Simulation summary

r2SCAN+rVV10 with HSE06 band edges predicts that a missing hydrogen atom (V$_{\mathrm{H}}$) in monoclinic TlLiHPO$_3$ in C2, no. 5 (host decomposition products as atomic reservoirs) has a defect formation energy E^f for a mid-gap Fermi level of 1.10 eV. DFT (r2SCAN) predicts that hexagonal AlPtMn (0001) in P6$_3$/mmc, no. 194 (a half-occupied layer of Mn termination above PtAl) has a direction-averaged surface stress (tensile positive) of 0.8 N/m. hybrid DFT (HSE06) predicts that the magnesium–zirconium complex (Mg$_{\mathrm{Hf}}$–Zr$_{\mathrm{Hf}}$) in orthorhombic HfO$_2$ in Pca2$_1$, no. 29 has a metastable (-/0) defect level above the top of the valence band of 1.68 eV, a metastable (-/0) defect level below the bottom of the conduction band of 4.40 eV, a metastable (2-/-) defect level above the top of the valence band of 1.08 eV and a metastable (2-/-) defect level below the bottom of the conduction band of 5.01 eV. DFT (r2SCAN) predicts that hexagonal V$_2$GeC (10$\bar{1}$0) in P6$_3$/mmc, no. 194 (Ge (out of V$_2$Ge) termination above 2 V (out of V$_2$Ge) and 2 C) has a direction-averaged surface stress (tensile positive) of 2.3 N/m.